At the rev-vdW-DF2 level, Rh(110) with one Rh atom 4.0 Å below the surface replaced by Ti (remark: this method missed its lab check on pure metals) shows a substitution energy of Ti for Rh relative to bulk Ti and bulk Rh of -2.58 eV and a segregation energy relative to the equivalent site 5.2 Å below the surface (negative if this site is favored) of -0.09 eV.
At the RPBE on rescaled rev-vdW-DF2 geometries level, Mo(110) with one Mo atom 4.4 Å below the surface replaced by Ir (remark: the same calculation in rev-vdW-DF2 missed its lab check on pure metals) shows a substitution energy of Ir for Mo relative to bulk Ir and bulk Mo of 0.32 eV.
At the RPBE on rescaled rev-vdW-DF2 geometries level, the IrAl(110) slab with one Br atom substituted at the Ir site 2.3 Å below its Al/Ir-terminated surface (remark: the same calculation in rev-vdW-DF2 missed its lab check on pure metals) shows a Br_Ir defect formation energy with chemical potentials fixed by gas-phase HBr minus ½ H2 for Br and the elemental solid for Ir of 5.26 eV and a segregation energy relative to the equivalent site 4.4 Å below the surface (negative if this site is favored) of -1.19 eV.
According to BEEF-vdW on rescaled rev-vdW-DF2 geometries, one carbon atom incorporated substitutionally on the titanium sublattice 4.5 Å beneath the C49-TiSi2(021) surface terminated by silicon (axes a < c < b, C relaxes off the site) (remark: the same calculation in rev-vdW-DF2 missed its lab check on pure metals; the real surface would probably be partly covered by its own adatoms) has a ΔE_sub for C replacing Ti, with μ(C) = E(CH4, gas) − 2 E(H2, gas) and μ(Ti) = E(solid Ti) per atom of 5.69 eV.
At the r2SCAN+rVV10 on rescaled rev-vdW-DF2 geometries level, As in place of one Si atom 1.9 Å below the Si-terminated TaSi2(10-12) surface (remark: the same calculation in rev-vdW-DF2 missed its lab check on pure metals) shows a formation energy of substitutional As at the Si site relative to AsH3(g) − 3/2 H2(g) and Si(s) of -0.30 eV and a segregation energy relative to the equivalent site 4.2 Å below the surface (negative if this site is favored) of -0.13 eV.
At the RPBE on rescaled rev-vdW-DF2 geometries level, one C atom filling a single Al vacancy 4.3 Å beneath the Al/Rh-terminated (110) facet of RhAl (carbon relaxes away from the ideal site) (remark: the same calculation in rev-vdW-DF2 missed its lab check on pure metals) shows a ΔE_sub for C replacing Al, with μ(C) = E(CH4, gas) − 2 E(H2, gas) and μ(Al) = E(solid Al) per atom of 6.54 eV.
According to BEEF-vdW on rescaled rev-vdW-DF2 geometries, one Ni atom filling a single Co vacancy 3.8 Å beneath the Co/Si-terminated (110) facet of CoSi2 (remark: the same calculation in rev-vdW-DF2 missed its lab check on pure metals) has a substitution energy (Ni taken from ferromagnetic solid Ni, Co returned to ferromagnetic solid Co) of 0.05 eV.
At the r²SCAN level, Pt on Ta's site in amorphous Ta50Si20N30 (mean over sites) (remark: not checked against measurements; a learned potential made the glass) shows a substitutional defect formation energy (bulk Pt and bulk Ta reservoirs) of 1.01 eV.